Calculated properties

- a-InGaZnO₄ (cooling rate 270 K/ps), O atom (of a hydroxyl; neighbours Ga at 1.93 Å (which has 4 O), In at 2.35 Å (6 O); H at 0.975 Å; 0.97 Å from the defect) at interstitial H (charge +1; as a hydroxyl; nearest metals Ga at 2.4 Å, In at 2.6 Å, In at 2.8 Å, Zn at 2.9 Å and Ga at 3.1 Å): HSE06 ΔSCF on r2SCAN geometries (remark: a learned potential made the glass; without the cell's charged background, about 0.2 eV higher per unit of positive charge) oxygen 1s core-level binding energy minus its mean value in the film without defects 1.96 eV